{"formula": "Sc(acac)3 adsorbed on Al/Sc-terminated Al3Sc(111) precovered with 3.4 C2H5 per nm²", "case": "2.03 nm² cell, acac: acetylacetonate", "xc": "rev-vdW-DF2", "remark": "the layer rearranges into a higher form than its reference, and a lower one may exist", "longest Sc-O bond length within the adsorbate [Å]": 2.24, "longest C-O bond length within the adsorbate [Å]": 1.50}